| formula | space group | system | method | remark | surface energy per unit area [J m⁻²] |
|---|---|---|---|---|---|
| (010)-oriented orthorhombic HfIrAl₂ surface | Cmcm | d_slab = 4.8 Å | PET-OMat-S (machine-learned potential) | - | 1.69 |
| (110)-oriented cubic ScAuZnIn surface | F4̄3m | d_slab = 4.7 Å | optB88-vdW | doubtful: it includes the strain energy of another functional's geometry | 0.94 |
| (110)-oriented cubic TiTaMoRh surface | F4̄3m | d_slab = 6.6 Å | r²SCAN+SOC | - | 2.77 |
| (010)-oriented honeycomb layered Na₃SbCo₂O₆ surface | - | d_slab = 4.5 Å | BLYP | doubtful: it includes the strain energy of another functional's geometry | 0.66 |
| (100)-oriented tetragonal ScNb₂Si₂ surface | P4/mbm | d_slab = 13.7 Å | HSE | doubtful: it includes the strain energy of another functional's geometry | 2.79 |
| (100)-oriented monoclinic In₂Ga₂S₃Se₃ surface | C2 | d_slab = 4.8 Å | r²SCAN | doubtful: it includes the strain energy of another functional's geometry | 0.30 |
| CoSn4 | Ccce | (010) surface, 17.2 Å film | r²SCAN | doubtful: this method may have relaxed the cell to another structure than the given one | 0.54 |
| (112̄0)-oriented trigonal Y₂ZnGa₃ surface | P3m1 | d_slab = 8.7 Å | WC | doubtful: it includes the strain energy of another functional's geometry | 1.44 |
| CaMgNi2In4 | Amm2 | (010) surface, 4.2 Å film | GGA-PBEsol | - | 1.02 |
| ScTi2N2 | Immm | (010) surface, 8.2 Å film | MS1 | doubtful: it includes the strain energy of another functional's geometry | 1.78 |
| (001)-oriented monoclinic PdNi₂Sn₄ surface | C2/m | d_slab = 15.2 Å | PET-OMat-S (machine-learned potential) | - | 0.84 |
| (110)-oriented monoclinic Ba₂Ca₃Ag₂ surface | C2/m | d_slab = 8.4 Å | HSE | doubtful: it includes the strain energy of another functional's geometry | 0.46 |
| (001)-oriented cubic YGaF₆ surface | Fm3̄m | d_slab = 16.2 Å | SevenNet-l3i5 (machine-learned potential) | - | 0.64 |
| (112̄0)-oriented trigonal SrCa₃Cu₄ surface | P3m1 | d_slab = 8.3 Å | HISS | doubtful: it includes the strain energy of another functional's geometry | 0.68 |
| (101̄0)-oriented trigonal Sc₂Ir₃Zn surface | P3̄m1 | d_slab = 11.5 Å | HSE | doubtful: it includes the strain energy of another functional's geometry | 2.34 |
| Heusler HfNi2Al | Fm-3m | (110) surface, 10.6 Å film | HSE12s+SOC | doubtful: it includes the strain energy of another functional's geometry | 1.84 |
| (110)-oriented tetragonal TiVZn₄ surface | P4/mmm | d_slab = 7.7 Å | PET-OMat-S (machine-learned potential) | - | 1.41 |
| (110)-oriented cubic Cs₂KCrBr₆ surface | Fm3̄m | d_slab = 15.7 Å | r²SCAN+rVV10 | doubtful: it includes the strain energy of another functional's geometry | 0.25 |
| (101̄0)-oriented hexagonal Mg₃Y₃AuCu₂ surface | P6̄2m | d_slab = 12.8 Å | rev-vdW-DF2 | doubtful: it includes the strain energy of another functional's geometry | 1.28 |
| CuHgO2 | C2/m | (010) surface, 7.5 Å film | GGA-PBEsol | - | 1.26 |
| (100)-oriented tetragonal SrZn₂Al₂ surface | I4/mmm | d_slab = 6.3 Å | TM | doubtful: it includes the strain energy of another functional's geometry | 1.22 |
| (010)-oriented monoclinic Hf₄Zr₂CN₅ surface | C2/m | d_slab = 9.6 Å | PET-OMat-S (machine-learned potential) | - | 2.31 |
| (112̄0)-oriented trigonal BaIrGeO₆ surface | P312 | d_slab = 7.7 Å | GGA-PBEsol | not the ground state | 0.67 |
| MgRh3In2 | P-3m1 | (10-10) surface, 3.9 Å film | r²SCAN+D3(BJ)-ATM | - | 2.06 |
| CaSn2S3 | I4/mmm | (110) surface, 8.6 Å film | r²SCAN | doubtful: the reference from which the result counts may be unsound | 0.34 |
| (010)-oriented orthorhombic LaRh₆In₅ surface | Cmmm | d_slab = 6.8 Å | r²SCAN | - | 1.36 |
| (111)-oriented cubic MnIr₃ surface | Pm3̄m | d_slab = 8.7 Å | MACE-MPA-0 (machine-learned potential) | - | 2.33 |
| (110)-oriented tetragonal CsKPdH₂ surface | I4mm | d_slab = 6.0 Å | DFT-LDA | - | 0.25 |
| Au3CuIn | P21/c | (001) surface, 4.2 Å film | r²SCAN | - | 0.85 |
| Ti2VCN2 | I4/mmm | (110) surface, 8.3 Å film | HSE | doubtful: it includes the strain energy of another functional's geometry | 1.45 |
| θ-CuGa2 | P4/mmm | (001) surface, 11.5 Å film | GGA-PBEsol | - | 1.06 |
| (100)-oriented tetragonal TaVMo surface | P4/nmm | d_slab = 6.2 Å | MACE-MPA-0 (machine-learned potential) | - | 2.95 |